At the transition-state theory on r2SCAN+rVV10 level, the reaction O-H* + MoCl5 → O-MoCl4* + HCl at a full inhibitor layer of ethanol (bound by EtOH + OH* → C2H5O* + H2O; 5.4 per nm²) on amorphous Al2O3 with 7.2 OH per nm² (1.11 nm² cell, gas at 10 Pa) (remark: not checked against measurements; from a constrained structure, not a true saddle; one patch of a glass that a learned potential made; the slab has a lower form; with estimated vibrations) shows a log10 of the net rate per site in s⁻¹ at 250 °C, for this reaction in the absence of competing ones of -12.2, a log10 of the net rate per site in s⁻¹ at 400 °C, for this reaction in the absence of competing ones of -10.0 and a log10 of the net rate per site in s⁻¹ at 550 °C, for this reaction in the absence of competing ones of -8.6.
According to transition-state theory on optB88-vdW//r2SCAN+rVV10, the reaction [C5HF6O2]* + HfCp(NMe2)3 → NMe2* + [C5HF6O2]Hf(C5H5)(NMe2)2* (HfCp(NMe2)3 = (cyclopentadienyl)tris(dimethylamido)hafnium) at a full inhibitor layer of hexafluoroacetylacetone (enol) (bound by Hhfac + OH* → C5HO2F6* + H2O; 2.5 per nm²), less one molecule per cell, on amorphous HfO2 with 6.7 OH per nm² (1.19 nm² cell, gas at 10 Pa) (remark: not checked against measurements; from a constrained structure, not a true saddle; one patch of a glass that a learned potential made; the product can fall back, so it assumes a further step that takes 1 s; the reference layer relaxed to a lower form; with estimated vibrations) has a log10 of the net rate per site in s⁻¹ at 150 °C, for this reaction in the absence of competing ones of -17.1, a log10 of the net rate per site in s⁻¹ at 250 °C, for this reaction in the absence of competing ones of -16.5 and a log10 of the net rate per site in s⁻¹ at 350 °C, for this reaction in the absence of competing ones of -17.1.